Computed values

## Be$_{3}$Si$_{2}$O$_{7}$ in P2$_{1}$, temperature: 300
DFT-r2SCAN results
phonon thermal conductivity κ$_{ph}$ in the direction where it is highest, from the Boltzmann equation with r2SCAN at 300 K: 52.11 W m⁻¹ K⁻¹
isotopically pure average lattice thermal conductivity at 300 K (r2SCAN, BTE): 38.75 W m⁻¹ K⁻¹
four-phonon (4ph) share of scattering among the phonons responsible for heat transport at 300 K from the Peierls–Boltzmann equation in r2SCAN: 3.0 %
Λ$_{50}$ at 300 K (phonon BTE, r2SCAN): 164.1 nm
lattice thermal conductivity along the a axis at 300 K from the Boltzmann transport equation with r2SCAN: 34.63 W m⁻¹ K⁻¹
component of the lattice thermal conductivity tensor along b at 300 K (DFT-r2SCAN, BTE): 52.11 W m⁻¹ K⁻¹

## Ge9Si in Imm2, temperature: 300
DFT-r2SCAN results
phonon thermal conductivity κ$_{ph}$ in the direction where it is highest, from the Boltzmann equation with r2SCAN at 300 K: 49.54 W m⁻¹ K⁻¹
isotopically pure average lattice thermal conductivity at 300 K (r2SCAN, BTE): 46.89 W m⁻¹ K⁻¹
four-phonon (4ph) share of scattering among the phonons responsible for heat transport at 300 K from the Peierls–Boltzmann equation in r2SCAN: 7.3 %
Λ$_{50}$ at 300 K (phonon BTE, r2SCAN): 450.4 nm
lattice thermal conductivity along the a axis at 300 K from the Boltzmann transport equation with r2SCAN: 49.54 W m⁻¹ K⁻¹
component of the lattice thermal conductivity tensor along b at 300 K (DFT-r2SCAN, BTE): 34.38 W m⁻¹ K⁻¹

## ordered BeTe$_{0.5}$Se$_{0.5}$ in P-4m2, temperature: 300
DFT-r2SCAN results
phonon thermal conductivity κ$_{ph}$ in the direction where it is highest, from the Boltzmann equation with r2SCAN at 300 K: 48.32 W m⁻¹ K⁻¹
isotopically pure average lattice thermal conductivity at 300 K (r2SCAN, BTE): 64.02 W m⁻¹ K⁻¹
four-phonon (4ph) share of scattering among the phonons responsible for heat transport at 300 K from the Peierls–Boltzmann equation in r2SCAN: 6.0 %
Λ$_{50}$ at 300 K (phonon BTE, r2SCAN): 117.3 nm
lattice thermal conductivity along the a axis at 300 K from the Boltzmann transport equation with r2SCAN: 48.32 W m⁻¹ K⁻¹
component of the lattice thermal conductivity tensor along b at 300 K (DFT-r2SCAN, BTE): 48.32 W m⁻¹ K⁻¹

## ordered W$_{0.5}$Mo$_{0.5}$S$_{2}$ in Pmma, temperature: 300
r²SCAN+rVV10 results
phonon thermal conductivity κ$_{ph}$ in the direction where it is highest, from the Boltzmann equation with r2SCAN at 300 K: 101.74 W m⁻¹ K⁻¹
isotopically pure average lattice thermal conductivity at 300 K (r2SCAN, BTE): 67.35 W m⁻¹ K⁻¹
four-phonon (4ph) share of scattering among the phonons responsible for heat transport at 300 K from the Peierls–Boltzmann equation in r2SCAN: 2.9 %
Λ$_{50}$ at 300 K (phonon BTE, r2SCAN): 190.3 nm
lattice thermal conductivity along the a axis at 300 K from the Boltzmann transport equation with r2SCAN: 3.09 W m⁻¹ K⁻¹
component of the lattice thermal conductivity tensor along b at 300 K (DFT-r2SCAN, BTE): 101.74 W m⁻¹ K⁻¹

## Be2Si3O8 in C2, temperature: 300
DFT-r2SCAN results
phonon thermal conductivity κ$_{ph}$ in the direction where it is highest, from the Boltzmann equation with r2SCAN at 300 K: 17.70 W m⁻¹ K⁻¹
isotopically pure average lattice thermal conductivity at 300 K (r2SCAN, BTE): 14.63 W m⁻¹ K⁻¹
four-phonon (4ph) share of scattering among the phonons responsible for heat transport at 300 K from the Peierls–Boltzmann equation in r2SCAN: 12.0 %
Λ$_{50}$ at 300 K (phonon BTE, r2SCAN): 134.5 nm
lattice thermal conductivity along the a axis at 300 K from the Boltzmann transport equation with r2SCAN: 14.45 W m⁻¹ K⁻¹
component of the lattice thermal conductivity tensor along b at 300 K (DFT-r2SCAN, BTE): 17.70 W m⁻¹ K⁻¹

## CuBeGaSe$_{3}$ in Cm
DFT-r2SCAN results
phonon thermal conductivity κ$_{ph}$ in the direction where it is highest, from the Boltzmann equation with r2SCAN at 300 K: 12.21 W m⁻¹ K⁻¹

## Ba6CeO8 in Fm-3m, temperature: 300
DFT-r2SCAN results
phonon thermal conductivity κ$_{ph}$ in the direction where it is highest, from the Boltzmann equation with r2SCAN at 300 K: 1.72 W m⁻¹ K⁻¹
isotopically pure average lattice thermal conductivity at 300 K (r2SCAN, BTE): 1.73 W m⁻¹ K⁻¹
four-phonon (4ph) share of scattering among the phonons responsible for heat transport at 300 K from the Peierls–Boltzmann equation in r2SCAN: 15.9 %
Λ$_{50}$ at 300 K (phonon BTE, r2SCAN): 7.5 nm
lattice thermal conductivity along the a axis at 300 K from the Boltzmann transport equation with r2SCAN: 1.72 W m⁻¹ K⁻¹
component of the lattice thermal conductivity tensor along b at 300 K (DFT-r2SCAN, BTE): 1.72 W m⁻¹ K⁻¹

## LuCuO2 in R-3m, temperature: 300
DFT-r2SCAN results
phonon thermal conductivity κ$_{ph}$ in the direction where it is highest, from the Boltzmann equation with r2SCAN at 300 K: 22.14 W m⁻¹ K⁻¹
isotopically pure average lattice thermal conductivity at 300 K (r2SCAN, BTE): 20.41 W m⁻¹ K⁻¹
four-phonon (4ph) share of scattering among the phonons responsible for heat transport at 300 K from the Peierls–Boltzmann equation in r2SCAN: 14.9 %
Λ$_{50}$ at 300 K (phonon BTE, r2SCAN): 168.3 nm
lattice thermal conductivity along the a axis at 300 K from the Boltzmann transport equation with r2SCAN: 19.25 W m⁻¹ K⁻¹
component of the lattice thermal conductivity tensor along b at 300 K (DFT-r2SCAN, BTE): 19.25 W m⁻¹ K⁻¹

## CdAlSbTe in R3m
r²SCAN+rVV10 results
phonon thermal conductivity κ$_{ph}$ in the direction where it is highest, from the Boltzmann equation with r2SCAN at 300 K: 9.03 W m⁻¹ K⁻¹

## CuAu3Ga2Al2Te8 in P-4, temperature: 300
r²SCAN+rVV10 results
phonon thermal conductivity κ$_{ph}$ in the direction where it is highest, from the Boltzmann equation with r2SCAN at 300 K: 0.41 W m⁻¹ K⁻¹
isotopically pure average lattice thermal conductivity at 300 K (r2SCAN, BTE): 0.39 W m⁻¹ K⁻¹
four-phonon (4ph) share of scattering among the phonons responsible for heat transport at 300 K from the Peierls–Boltzmann equation in r2SCAN: 26.2 %
Λ$_{50}$ at 300 K (phonon BTE, r2SCAN): 4.2 nm
lattice thermal conductivity along the a axis at 300 K from the Boltzmann transport equation with r2SCAN: 0.41 W m⁻¹ K⁻¹
component of the lattice thermal conductivity tensor along b at 300 K (DFT-r2SCAN, BTE): 0.41 W m⁻¹ K⁻¹

## KLuMg$_{6}$Se$_{2}$S$_{6}$ in R-3m, temperature: 300
DFT-r2SCAN results
phonon thermal conductivity κ$_{ph}$ in the direction where it is highest, from the Boltzmann equation with r2SCAN at 300 K: 11.81 W m⁻¹ K⁻¹
isotopically pure average lattice thermal conductivity at 300 K (r2SCAN, BTE): 8.96 W m⁻¹ K⁻¹
four-phonon (4ph) share of scattering among the phonons responsible for heat transport at 300 K from the Peierls–Boltzmann equation in r2SCAN: 12.5 %
Λ$_{50}$ at 300 K (phonon BTE, r2SCAN): 30.1 nm
lattice thermal conductivity along the a axis at 300 K from the Boltzmann transport equation with r2SCAN: 11.81 W m⁻¹ K⁻¹
component of the lattice thermal conductivity tensor along b at 300 K (DFT-r2SCAN, BTE): 11.81 W m⁻¹ K⁻¹

## behierite (tantalum borate), temperature: 300
DFT-r2SCAN results
phonon thermal conductivity κ$_{ph}$ in the direction where it is highest, from the Boltzmann equation with r2SCAN at 300 K: 52.10 W m⁻¹ K⁻¹
isotopically pure average lattice thermal conductivity at 300 K (r2SCAN, BTE): 46.30 W m⁻¹ K⁻¹
four-phonon (4ph) share of scattering among the phonons responsible for heat transport at 300 K from the Peierls–Boltzmann equation in r2SCAN: 2.2 %
Λ$_{50}$ at 300 K (phonon BTE, r2SCAN): 190.8 nm
lattice thermal conductivity along the a axis at 300 K from the Boltzmann transport equation with r2SCAN: 43.16 W m⁻¹ K⁻¹
component of the lattice thermal conductivity tensor along b at 300 K (DFT-r2SCAN, BTE): 43.16 W m⁻¹ K⁻¹

## ordered Mg$_{0.5}$Zn$_{0.5}$O in Pmc2$_{1}$, temperature: 300
DFT-r2SCAN results
phonon thermal conductivity κ$_{ph}$ in the direction where it is highest, from the Boltzmann equation with r2SCAN at 300 K: 38.80 W m⁻¹ K⁻¹
isotopically pure average lattice thermal conductivity at 300 K (r2SCAN, BTE): 35.56 W m⁻¹ K⁻¹
four-phonon (4ph) share of scattering among the phonons responsible for heat transport at 300 K from the Peierls–Boltzmann equation in r2SCAN: 6.1 %
Λ$_{50}$ at 300 K (phonon BTE, r2SCAN): 113.3 nm
lattice thermal conductivity along the a axis at 300 K from the Boltzmann transport equation with r2SCAN: 38.80 W m⁻¹ K⁻¹
component of the lattice thermal conductivity tensor along b at 300 K (DFT-r2SCAN, BTE): 28.15 W m⁻¹ K⁻¹

## ThVN$_{3}$ in C2/c, temperature: 300
DFT-r2SCAN results
phonon thermal conductivity κ$_{ph}$ in the direction where it is highest, from the Boltzmann equation with r2SCAN at 300 K: 5.31 W m⁻¹ K⁻¹
isotopically pure average lattice thermal conductivity at 300 K (r2SCAN, BTE): 3.69 W m⁻¹ K⁻¹
four-phonon (4ph) share of scattering among the phonons responsible for heat transport at 300 K from the Peierls–Boltzmann equation in r2SCAN: 8.8 %
Λ$_{50}$ at 300 K (phonon BTE, r2SCAN): 10.0 nm
lattice thermal conductivity along the a axis at 300 K from the Boltzmann transport equation with r2SCAN: 2.93 W m⁻¹ K⁻¹
component of the lattice thermal conductivity tensor along b at 300 K (DFT-r2SCAN, BTE): 2.85 W m⁻¹ K⁻¹

## BaLa$_{2}$ZnS$_{5}$ in I4/mcm
DFT-r2SCAN results
phonon thermal conductivity κ$_{ph}$ in the direction where it is highest, from the Boltzmann equation with r2SCAN at 300 K: 1.40 W m⁻¹ K⁻¹

## FeSi-type ruthenium monosilicide in P2$_{1}$3
DFT-r2SCAN results
phonon thermal conductivity κ$_{ph}$ in the direction where it is highest, from the Boltzmann equation with r2SCAN at 300 K: 16.02 W m⁻¹ K⁻¹

## Cs$_{2}$CuVTe$_{3}$S in P-1, temperature: 300
DFT-r2SCAN results
phonon thermal conductivity κ$_{ph}$ in the direction where it is highest, from the Boltzmann equation with r2SCAN at 300 K: 0.51 W m⁻¹ K⁻¹
isotopically pure average lattice thermal conductivity at 300 K (r2SCAN, BTE): 0.30 W m⁻¹ K⁻¹
four-phonon (4ph) share of scattering among the phonons responsible for heat transport at 300 K from the Peierls–Boltzmann equation in r2SCAN: 21.2 %
Λ$_{50}$ at 300 K (phonon BTE, r2SCAN): 6.1 nm
lattice thermal conductivity along the a axis at 300 K from the Boltzmann transport equation with r2SCAN: 0.51 W m⁻¹ K⁻¹
component of the lattice thermal conductivity tensor along b at 300 K (DFT-r2SCAN, BTE): 0.27 W m⁻¹ K⁻¹

## Cs$_{4}$TlPb$_{2}$BiO$_{6}$ in P2$_{1}$
DFT-r2SCAN results
phonon thermal conductivity κ$_{ph}$ in the direction where it is highest, from the Boltzmann equation with r2SCAN at 300 K: 0.77 W m⁻¹ K⁻¹

## ordered Ga$_{0.5}$Al$_{0.5}$F$_{3}$ in R-3, temperature: 300
DFT-r2SCAN results
phonon thermal conductivity κ$_{ph}$ in the direction where it is highest, from the Boltzmann equation with r2SCAN at 300 K: 15.36 W m⁻¹ K⁻¹
isotopically pure average lattice thermal conductivity at 300 K (r2SCAN, BTE): 12.42 W m⁻¹ K⁻¹
four-phonon (4ph) share of scattering among the phonons responsible for heat transport at 300 K from the Peierls–Boltzmann equation in r2SCAN: 6.9 %
Λ$_{50}$ at 300 K (phonon BTE, r2SCAN): 23.8 nm
lattice thermal conductivity along the a axis at 300 K from the Boltzmann transport equation with r2SCAN: 10.91 W m⁻¹ K⁻¹
component of the lattice thermal conductivity tensor along b at 300 K (DFT-r2SCAN, BTE): 10.91 W m⁻¹ K⁻¹

## CdIn4P4Se in R3m, temperature: 300
r²SCAN+rVV10 results
phonon thermal conductivity κ$_{ph}$ in the direction where it is highest, from the Boltzmann equation with r2SCAN at 300 K: 14.59 W m⁻¹ K⁻¹
isotopically pure average lattice thermal conductivity at 300 K (r2SCAN, BTE): 12.65 W m⁻¹ K⁻¹
four-phonon (4ph) share of scattering among the phonons responsible for heat transport at 300 K from the Peierls–Boltzmann equation in r2SCAN: 23.7 %
Λ$_{50}$ at 300 K (phonon BTE, r2SCAN): 103.3 nm
lattice thermal conductivity along the a axis at 300 K from the Boltzmann transport equation with r2SCAN: 14.59 W m⁻¹ K⁻¹
component of the lattice thermal conductivity tensor along b at 300 K (DFT-r2SCAN, BTE): 14.59 W m⁻¹ K⁻¹

## Sr$_{4}$Ga$_{8}$Ge$_{15}$ in I-42m
r²SCAN+rVV10 results
phonon thermal conductivity κ$_{ph}$ in the direction where it is highest, from the Boltzmann equation with r2SCAN at 300 K: 1.22 W m⁻¹ K⁻¹

## SrGd$_{2}$ThAs$_{4}$ in P2/c, temperature: 300
r²SCAN+rVV10 results
remark: without scattering by electrons or spins
phonon thermal conductivity κ$_{ph}$ in the direction where it is highest, from the Boltzmann equation with r2SCAN at 300 K: 6.58 W m⁻¹ K⁻¹
isotopically pure average lattice thermal conductivity at 300 K (r2SCAN, BTE): 6.37 W m⁻¹ K⁻¹
lattice thermal conductivity along the a axis at 300 K from the Boltzmann transport equation with r2SCAN: 5.81 W m⁻¹ K⁻¹
component of the lattice thermal conductivity tensor along b at 300 K (DFT-r2SCAN, BTE): 6.56 W m⁻¹ K⁻¹
κ$_{L}$ along c at 300 K (r2SCAN-BTE): 6.46 W m⁻¹ K⁻¹

## CoRh$_{3}$O$_{6}$ in R3, temperature: 300
DFT-r2SCAN results
phonon thermal conductivity κ$_{ph}$ in the direction where it is highest, from the Boltzmann equation with r2SCAN at 300 K: 53.90 W m⁻¹ K⁻¹
isotopically pure average lattice thermal conductivity at 300 K (r2SCAN, BTE): 52.86 W m⁻¹ K⁻¹
four-phonon (4ph) share of scattering among the phonons responsible for heat transport at 300 K from the Peierls–Boltzmann equation in r2SCAN: 1.0 %
Λ$_{50}$ at 300 K (phonon BTE, r2SCAN): 179.0 nm
lattice thermal conductivity along the a axis at 300 K from the Boltzmann transport equation with r2SCAN: 52.30 W m⁻¹ K⁻¹
component of the lattice thermal conductivity tensor along b at 300 K (DFT-r2SCAN, BTE): 52.30 W m⁻¹ K⁻¹

## aluminum titanate (Al$_{2}$TiO$_{5}$) in Pnma, temperature: 300
DFT-r2SCAN results
phonon thermal conductivity κ$_{ph}$ in the direction where it is highest, from the Boltzmann equation with r2SCAN at 300 K: 19.55 W m⁻¹ K⁻¹
isotopically pure average lattice thermal conductivity at 300 K (r2SCAN, BTE): 12.29 W m⁻¹ K⁻¹
four-phonon (4ph) share of scattering among the phonons responsible for heat transport at 300 K from the Peierls–Boltzmann equation in r2SCAN: 5.0 %
Λ$_{50}$ at 300 K (phonon BTE, r2SCAN): 39.1 nm
lattice thermal conductivity along the a axis at 300 K from the Boltzmann transport equation with r2SCAN: 9.68 W m⁻¹ K⁻¹
component of the lattice thermal conductivity tensor along b at 300 K (DFT-r2SCAN, BTE): 19.55 W m⁻¹ K⁻¹
lab value: Al2TiO5 (tialite, Cmcm): thermal conductivity 2 W/(m K) (ceramic, sintered at 1500 C, density only 2.9-3.0 g/cm3)

## ordered Cs$_{14}$Hg$_{0.5}$Zn$_{3.5}$P$_{7}$ in R-3, temperature: 300
DFT-r2SCAN results
phonon thermal conductivity κ$_{ph}$ in the direction where it is highest, from the Boltzmann equation with r2SCAN at 300 K: 0.30 W m⁻¹ K⁻¹
isotopically pure average lattice thermal conductivity at 300 K (r2SCAN, BTE): 0.30 W m⁻¹ K⁻¹
four-phonon (4ph) share of scattering among the phonons responsible for heat transport at 300 K from the Peierls–Boltzmann equation in r2SCAN: 14.9 %
Λ$_{50}$ at 300 K (phonon BTE, r2SCAN): 13.4 nm
lattice thermal conductivity along the a axis at 300 K from the Boltzmann transport equation with r2SCAN: 0.30 W m⁻¹ K⁻¹
component of the lattice thermal conductivity tensor along b at 300 K (DFT-r2SCAN, BTE): 0.30 W m⁻¹ K⁻¹

## sinoite (disilicon dinitride oxide), temperature: 300, grain: 20
DFT-r2SCAN results
phonon thermal conductivity κ$_{ph}$ in the direction where it is highest, from the Boltzmann equation with r2SCAN at 300 K: 98.87 W m⁻¹ K⁻¹
isotopically pure average lattice thermal conductivity at 300 K (r2SCAN, BTE): 90.23 W m⁻¹ K⁻¹
four-phonon (4ph) share of scattering among the phonons responsible for heat transport at 300 K from the Peierls–Boltzmann equation in r2SCAN: 5.8 %
Λ$_{50}$ at 300 K (phonon BTE, r2SCAN): 218.6 nm
lattice thermal conductivity along the a axis at 300 K from the Boltzmann transport equation with r2SCAN: 73.01 W m⁻¹ K⁻¹
component of the lattice thermal conductivity tensor along b at 300 K (DFT-r2SCAN, BTE): 94.56 W m⁻¹ K⁻¹

## high-pressure δ-vanadium(V) oxide, temperature: 300
r²SCAN+rVV10 results
phonon thermal conductivity κ$_{ph}$ in the direction where it is highest, from the Boltzmann equation with r2SCAN at 300 K: 10.23 W m⁻¹ K⁻¹
isotopically pure average lattice thermal conductivity at 300 K (r2SCAN, BTE): 7.83 W m⁻¹ K⁻¹
four-phonon (4ph) share of scattering among the phonons responsible for heat transport at 300 K from the Peierls–Boltzmann equation in r2SCAN: 5.0 %
Λ$_{50}$ at 300 K (phonon BTE, r2SCAN): 19.3 nm
lattice thermal conductivity along the a axis at 300 K from the Boltzmann transport equation with r2SCAN: 9.83 W m⁻¹ K⁻¹
component of the lattice thermal conductivity tensor along b at 300 K (DFT-r2SCAN, BTE): 7.39 W m⁻¹ K⁻¹
lab value: V2O5 (Pmmn): thermal conductivity 4.4 W/(m K) (298 K)

## ZnGa$_{2}$GeN$_{4}$ in I-42m, temperature: 300
DFT-r2SCAN results
phonon thermal conductivity κ$_{ph}$ in the direction where it is highest, from the Boltzmann equation with r2SCAN at 300 K: 91.96 W m⁻¹ K⁻¹
isotopically pure average lattice thermal conductivity at 300 K (r2SCAN, BTE): 98.07 W m⁻¹ K⁻¹
four-phonon (4ph) share of scattering among the phonons responsible for heat transport at 300 K from the Peierls–Boltzmann equation in r2SCAN: 3.0 %
Λ$_{50}$ at 300 K (phonon BTE, r2SCAN): 355.3 nm
lattice thermal conductivity along the a axis at 300 K from the Boltzmann transport equation with r2SCAN: 86.91 W m⁻¹ K⁻¹
component of the lattice thermal conductivity tensor along b at 300 K (DFT-r2SCAN, BTE): 86.91 W m⁻¹ K⁻¹

## zinc-blende ZnPo, temperature: 300
r²SCAN+rVV10 results
phonon thermal conductivity κ$_{ph}$ in the direction where it is highest, from the Boltzmann equation with r2SCAN at 300 K: 10.88 W m⁻¹ K⁻¹
isotopically pure average lattice thermal conductivity at 300 K (r2SCAN, BTE): 11.04 W m⁻¹ K⁻¹
four-phonon (4ph) share of scattering among the phonons responsible for heat transport at 300 K from the Peierls–Boltzmann equation in r2SCAN: 44.1 %
Λ$_{50}$ at 300 K (phonon BTE, r2SCAN): 240.2 nm
lattice thermal conductivity along the a axis at 300 K from the Boltzmann transport equation with r2SCAN: 10.88 W m⁻¹ K⁻¹
component of the lattice thermal conductivity tensor along b at 300 K (DFT-r2SCAN, BTE): 10.88 W m⁻¹ K⁻¹

## Cs$_{2}$PdC$_{2}$ in P-3m1, temperature: 300
r²SCAN+rVV10 results
phonon thermal conductivity κ$_{ph}$ in the direction where it is highest, from the Boltzmann equation with r2SCAN at 300 K: 12.58 W m⁻¹ K⁻¹
isotopically pure average lattice thermal conductivity at 300 K (r2SCAN, BTE): 5.14 W m⁻¹ K⁻¹
four-phonon (4ph) share of scattering among the phonons responsible for heat transport at 300 K from the Peierls–Boltzmann equation in r2SCAN: 19.5 %
Λ$_{50}$ at 300 K (phonon BTE, r2SCAN): 14.7 nm
lattice thermal conductivity along the a axis at 300 K from the Boltzmann transport equation with r2SCAN: 1.24 W m⁻¹ K⁻¹
component of the lattice thermal conductivity tensor along b at 300 K (DFT-r2SCAN, BTE): 1.24 W m⁻¹ K⁻¹

## Zn$_{11}$SiSb$_{9}$As in P1, temperature: 300
DFT-r2SCAN results
phonon thermal conductivity κ$_{ph}$ in the direction where it is highest, from the Boltzmann equation with r2SCAN at 300 K: 1.84 W m⁻¹ K⁻¹
isotopically pure average lattice thermal conductivity at 300 K (r2SCAN, BTE): 1.65 W m⁻¹ K⁻¹
four-phonon (4ph) share of scattering among the phonons responsible for heat transport at 300 K from the Peierls–Boltzmann equation in r2SCAN: 8.9 %
Λ$_{50}$ at 300 K (phonon BTE, r2SCAN): 99.5 nm
lattice thermal conductivity along the a axis at 300 K from the Boltzmann transport equation with r2SCAN: 1.76 W m⁻¹ K⁻¹
component of the lattice thermal conductivity tensor along b at 300 K (DFT-r2SCAN, BTE): 1.66 W m⁻¹ K⁻¹

## Al$_{2}$SeO$_{6}$ in P-31m
DFT-r2SCAN results
phonon thermal conductivity κ$_{ph}$ in the direction where it is highest, from the Boltzmann equation with r2SCAN at 300 K: 43.04 W m⁻¹ K⁻¹